[r2SCAN with spin-orbit coupling, by independent particles and with the shift to G0W0's gap, where absorption reaches 1 per μm] HfW3Cl10 in C2/m, gap: G0W0, wavelength: 589, thickness: 500: photon energy at which absorption reaches 1 per μm with spin-orbit coupling = 4.74 eV